DFT results

DFT-PBEsol predicts that the (100) surface of rutile GeO2 (P42/mnm) (11.1 Å film) has an ionization energy of 8.3 eV.

DFT-PBE gives the (11-20) GaAl2Sb3 surface (P3m1) (8.7 Å film) an ionization energy of 4.7 eV.

optB86b-vdW gives a sheet of Cd2I3Cl (R-3m) (1 layer) an ionization energy of 6.4 eV.

rev-vdW-DF2 predicts that a two-dimensional structure of PbBrI (R3m) (1 layer) (remark: doubtful) has an ionization energy of 6.7 eV.

DFT-PBEsol predicts that the (001) ordered Ge0.5Si0.5O2 surface (P21/c) (7.0 Å film) has an ionization energy of 7.2 eV.

DFT-PBEsol predicts that the (100) surface of HfTiO4 (P21) (9.7 Å film) has an ionization energy of 7.3 eV.

DFT-PBE gives the (001) surface of wolframite-type ScTaO4 (P2/c) (5.2 Å film) an ionization energy of 6.8 eV.

revTPSS gives a (11-20) film of AlN (about 8 Å thick, with In for the outermost Al) an ionization energy of 4.8 eV.